Simulation summary

Task: estimate the HSE06 with 35% exact exchange result for Ag2Se (space group Cmcm) (share: 35).
Answer: HSE06 gap at a Fock exchange fraction of 35% 1.37 eV
Experimentally, Ag2Se (phase not stated) has a band gap of 0.15 eV (298 K, direct).